O interstitial in amorphous InGaZnO4 (cooling rate 3 K/ps) (site with a peroxo group for q = 0, binding Ga (1.98 Å) and In (2.13 Å) through one O, Zn (2.01 Å) and In (2.23 Å) through the other) was studied in DD-PBE0 (remark: a learned potential made the glass; not checked against measurements, and a related check on crystals missed; a single hole may be bound too weakly; one site in one model), where its (0/1−) CTL below the CBM equals 1.24 eV, its (1−/2−) CTL below the CBM equals 1.49 eV, its (0/1−) CTL above the VBM equals 2.34 eV and its (1−/2−) CTL above the VBM equals 2.09 eV.